CdZn7Ti8N16 (P1) by r2SCANh -> formation energy -1.1 eV per atom